Si(111) with CH3 chemisorbed on all top-layer Si atoms, one per atom, C atom (in CF2; bonded to 2 F, and to C and Si of the surface) of reacted CF2 (turned into C2H3F2 (with CH3 from the slab, on Si)), areal coverage of 0.87 per square nanometer
functional: r2SCAN+rVV10
remark: other products may be lower
internuclear distance of the carbon-fluorine bond: 1.39 Å
C–C(surface) bond distance: 1.49 Å
bond length between adsorbate C and surface Si: 1.97 Å
height h above the top non-H atom of the adsorbate-free slab: 0.0 Å